| Formula | Space group | System | Theory | Proportion of the vibrational mode's kinetic energy localised on the silicon of the defect | Mode KE fraction on one nearby Sc | Fractional contribution to the kinetic energy of the mode from one nitrogen atom located 1.77 Å from the defect silicon | Fractional contribution to the kinetic energy of the mode from one nitrogen atom located 1.78 Å from the defect silicon | Fractional contribution to the kinetic energy of the mode from one nitrogen atom located 1.75 Å from the defect silicon | Fractional contribution to the kinetic energy of the mode from one nitrogen atom located 1.79 Å from the defect silicon |
|---|---|---|---|---|---|---|---|---|---|
| wurtzite GaN | P63mc | (Sc(Ga)–Si(Ga)) defect complex, charge +1, C1 symmetry, local vibrational mode: the 5th highest of 7, in a phonon gap | DFT (r2SCAN) | 0.39 | 0.10 | 0.10 | 0.07 | 0.06 | 0.05 |